First-principles data

Within rVV10, Zr2PtS2Se4 [P3m1] is found to have a volume per atom of 23.7 A^3/atom.

Within WC, NbHfSi2As2 [P4mm, #99] is found to have a volume per atom of 16.6 A^3/atom.

Os2B3 [P63/mmc] was studied in DFT-LDA, where its volume per atom equals 9.3 A^3/atom.

CsBrF [I4/mmm, #139] was studied in DFT-LDA, where its volume per atom equals 27.8 A^3/atom.

Within r2SCAN meta-GGA, CoCa4 [Pm-3m, #221] is found to have a volume per atom of 33.9 A^3/atom.

AlPt2MgCa [I-4m2, #119] was studied in GGA-PBEsol, where its volume per atom equals 19.2 A^3/atom.

BaMgCu [P4/nmm] was studied in r2SCAN+rVV10+SOC, where its volume per atom equals 29.3 A^3/atom.

Pb3Si5 [R3m] was studied in DFT-LDA, where its volume per atom equals 25.4 A^3/atom.

CdCu2SiSe2Te2 [C2, #5] was studied in GGA-PBEsol, where its volume per atom equals 24.5 A^3/atom.

Within PET-OMAD-S (machine-learned potential), VLa2AsO8 [I-4m2, #119] is found to have a volume per atom of 15.4 A^3/atom.

Within mBEEF, Ir3Ru2NiSc6 [C2/m, #12] (+3% strain applied along the [010] axis) is found to have a volume per atom of 16.5 A^3/atom.

Within DFT-LDA, ScY3O6 [R-3, #148] is found to have a volume per atom of 13.5 A^3/atom.

AlGa4P2As3 [R3m, #160] was studied in GGA-PBEsol, where its volume per atom equals 21.7 A^3/atom.

GaZn2La3 [Cmmm, #65] was studied in HSE06 hybrid DFT, where its volume per atom equals 27.1 A^3/atom.

Within MACE-MPA-0+D3(BJ) (machine-learned potential), TiClI3 [P63mc, #186] (at 6 gigapascals) is found to have a volume per atom of 31.0 A^3/atom.

Within HISS, YScCS [P-6m2] is found to have a volume per atom of 17.1 A^3/atom.